Computed values

When HCOOH* dissociation into HCO* and OH* on Ir(111) with 2.9 preadsorbed PF<sub>3</sub> per nm² (1.03 nm² surface supercell) is calculated with optB88-vdW//rev-vdW-DF2 (remark: the same calculation in rev-vdW-DF2 missed its lab check on clean surfaces' barriers), the activation barrier from the adsorbed reactant is 0.45 eV, the reverse activation barrier from the separately adsorbed products is 0.30 eV and the energy of the transition state less that on the clean surface, both relative to the gas is 0.00 eV. We ran optB88-vdW//rev-vdW-DF2 on loss of one I from adsorbed SiI<sub>2</sub>N(C(CH<sub>3</sub>)(NCH(CH<sub>3</sub>)<sub>2</sub>))(CH(CH<sub>3</sub>)<sub>2</sub>) to adsorbed SiIN(C(CH<sub>3</sub>)(NCH(CH<sub>3</sub>)<sub>2</sub>))(CH(CH<sub>3</sub>)<sub>2</sub>) plus adsorbed I on Ni/Si-terminated NiSi(010) in the b < a < c setting (remark: the same calculation in rev-vdW-DF2 missed its lab check) and found that its activation barrier from the adsorbed reactant is 0.10 eV. We ran RPBE//rev-vdW-DF2 on CH<sub>3</sub>CH<sub>2</sub>I* → C<sub>2</sub>H<sub>5</sub>* + I* on Ru(0001) with 0.6 p-cymene molecules per nm² preadsorbed (1.59 nm² cell, cymene: p-cymene) and found that its activation barrier from the adsorbed reactant is 0.61 eV and its reverse activation barrier from the separately adsorbed products is 1.87 eV. We ran RPBE//rev-vdW-DF2 on the reaction CH3CH2OH* → CH3CH2O* + H* on Rh(111) precovered with 2.5 Me-amd per nm² (1.57 nm² cell, Me-amd: N,N'-dimethylacetamidinate) (remark: the reactant is unbound in this method, so this means little) and found that its activation barrier from the adsorbed reactant is 1.04 eV. We ran r²SCAN+rVV10//rev-vdW-DF2 on the reaction SiHCl3* → SiHCl2* + Cl* on Si-terminated tetragonal MoSi2(112) precovered with 2.4 (CH3)3CN per nm² (1.65 nm² cell) (remark: the same calculation in rev-vdW-DF2 missed its lab check on clean surfaces' barriers; the barrier may be too low, as DFT didn't follow the whole path) and found that its activation barrier from the adsorbed reactant is 1.55 eV and its energy of the transition state relative to the gas-phase reactant is 1.19 eV. We ran optB88-vdW//rev-vdW-DF2 on the surface reaction SiClI<sub>3</sub>_ads → SiClI<sub>2</sub>_ads + I_ads on CoSi<sub>2</sub>(110), Co/Si termination (remark: the same calculation in rev-vdW-DF2 missed its lab check) and found that its activation barrier from the adsorbed reactant is 0.08 eV and its energy of the transition state relative to the gas-phase reactant is -1.12 eV. We ran rev-vdW-DF2 on the reaction Al(CH3CH(CH2)CH3)2(dmap)* → Al(CH3CH(CH2)CH3)(dmap)* + CH3CH(CH2)CH3* on Al/Cu-terminated θ-CuAl2(101) (dmap: 1-dimethylamino-2-propoxide) (remark: this method missed its lab check) and found that its activation barrier from the adsorbed reactant is 0.87 eV and its energy of the transition state relative to the gas-phase reactant is -0.82 eV. We ran optB88-vdW//rev-vdW-DF2 on the reaction SiHBr3* → SiHBr2* + Br* on Si-terminated Mo5Si3(110) (remark: the same calculation in rev-vdW-DF2 missed its lab check) and found that its activation barrier from the adsorbed reactant is 0.36 eV and its energy of the transition state relative to the gas-phase reactant is -0.27 eV. We ran rev-vdW-DF2 on the elementary step SiH<sub>3</sub>Cl* → SiH<sub>3</sub>* + Cl* on CoSi(100) (Co/Si termination) precovered with 1.9 ethylcyclopentadienyl (EtCp) per nm² (1.56 nm² surface supercell) (remark: this method missed its lab check on clean surfaces' barriers; it may split as it lands) and found that its activation barrier from the adsorbed reactant is 0.36 eV. We ran RPBE//rev-vdW-DF2 on the reaction Mo(CH2CHCH2)Cp(CO)2* → Mo(cyclo[CCHCHCHCH])(CH2CHCH2)(CO)2* + H* on Mo(321) precovered with 1.8 CH2CHCH2 per nm² (1.67 nm² surface supercell) (remark: the layer rearranges into a higher form than its reference, and a lower one may exist; an adsorbate's ring lies on the surface, and has nearly left its metal; the search may have missed a lower arrangement of the layer) and found that its activation barrier from the adsorbed reactant is 1.04 eV. We ran RPBE//rev-vdW-DF2 on the reaction CHNH2* → CHNH* + H* on Al/Ru-terminated RuAl(110) and found that its activation barrier from the adsorbed reactant is 0.98 eV. We ran RPBE//rev-vdW-DF2 on the reaction Hf(MeCp)(NH)* → Hf(NH)* + (MeCp)* on Hf/N-terminated HfN(100) (remark: close to its periodic image, so may depend on the cell's size) and found that its activation barrier from the adsorbed reactant is 2.23 eV. When CH<sub>2</sub>OH(ads) → CH<sub>2</sub>(ads) + OH(ads) on NiAl(100) with Al termination is calculated with rev-vdW-DF2 (remark: this method missed its lab check), the activation barrier from the adsorbed reactant is 0.52 eV. We ran r²SCAN+rVV10//rev-vdW-DF2 on SiF<sub>2</sub>CH<sub>3</sub>(ads) → CH<sub>3</sub>(ads) + SiF<sub>2</sub>(ads) on C54-TiSi<sub>2</sub>(131), Si/Ti-terminated, Miller indices referred to axes a < b < c (remark: the same calculation in rev-vdW-DF2 missed its lab check) and found that its activation barrier from the adsorbed reactant is 0.76 eV. We ran r²SCAN+rVV10//rev-vdW-DF2 on SiClF<sub>3</sub>* → SiF<sub>3</sub>* + Cl* on Si-terminated HfSi(210) (b < c < a) (remark: the same calculation in rev-vdW-DF2 missed its lab check) and found that its activation barrier from the adsorbed reactant is 0.22 eV and its energy of the transition state relative to the gas-phase reactant is -0.34 eV. We ran rev-vdW-DF2 on Al(CH<sub>2</sub>CHCH<sub>2</sub>)(C<sub>2</sub>H<sub>5</sub>)(ads) → Al(C<sub>2</sub>H<sub>5</sub>)(ads) + CH<sub>2</sub>CHCH<sub>2</sub>(ads) on Ni<sub>2</sub>Al<sub>3</sub>(10-11) with Al termination (remark: this method missed its lab check; the saddle has no imaginary mode on a rigid slab) and found that its activation barrier from the adsorbed reactant is 0.03 eV.